When RhPdCuGa (No. 216) is calculated with r2SCAN meta-GGA, the minimum palladium–copper bond distance d_min is 2.59 Å, the minimum rhodium–copper bond distance d_min is 2.59 Å and the minimum rhodium–gallium bond distance d_min is 2.59 Å.
When corundum-type dithulium trisulfide is calculated with r2SCAN meta-GGA, the B/G is 2.51, the longitudinal speed of sound is 4.59 km s⁻¹, the transverse speed of sound is 2.34 km s⁻¹, the mean sound speed is 2.62 km s⁻¹, the Debye temp. is 270 K and the minimum lattice thermal conductivity is 0.62 W m⁻¹ K⁻¹.
We ran r2SCAN meta-GGA on ZnGa8Al2 (No. 12) and found that its bare conduction-electron plasma energy Ep is 8.06 eV, its smallest eigenvalue of the unscreened plasma frequency tensor is 7.27 eV, its lowest plasmon energy is 13.91 eV, its localised surface plasmon Q factor (−ε1/ε2) for 633 nm light is 1.8, its solar absorptivity of the opaque material is 12 % and its luminous transmittance T_lum for a 10 nm thin film is 9 %.
When LaPd3Ga (No. 74) is calculated with r2SCAN meta-GGA, the ε′(633 nm) is -1.4 and the Im(ε) at 633 nm is 19.